We ran r2SCAN meta-GGA on the (010) face of ordered Bi2Se0.5Te2.5 [#12] (8.7 Å film) (remark: doubtful: it includes the strain energy of another functional's geometry) and found that its specific surface energy is 0.26 J/m^2.
We ran r2SCAN meta-GGA on Ti2CoCu2 [#139] and found that its calculated bandgap energy is 0.00 eV.
In experiments on CdP2 (phase not stated), the band gap is 2.02 eV. We ran HSEsol on cadmium diphosphide (CdP2) [#33] and found that its calculated bandgap energy is 2.05 eV.
We ran EV93 on the (100) surface of Sr2AlBiO6 [I4/m] (8.3 Å film) and found that its electron affinity (EA) is 4.60 eV.
When Sn substituting for In (next to 11 Au and 1 In) in Au8In3 [C2/m] (1 in 9) is calculated with r2SCAN-L, the density of electronic states g(E) within roughly 0.4 eV on either side of the Fermi level is 0.294 states/eV per atom.
We ran r2SCAN meta-GGA on the (101) surface of Ru4PdSi5 [P4/mmm] (11.4 Å film) and found that its average nearest-neighbor distance is 2.403 Å, its film thickness t from the outermost nuclear positions is 12.06 Å and its minimum interatomic distance is 2.287 Å.
When the (110) face of MgScRhPt [#216] (8.9 Å film) is calculated with MS-B86bl, the WF is 4.05 eV.
We ran MACE-MPA-0 (machine-learned potential) on the (100) face of Y2Sc3GaN6 [#12] (6.9 Å film) and found that its specific surface energy is 0.82 J/m^2.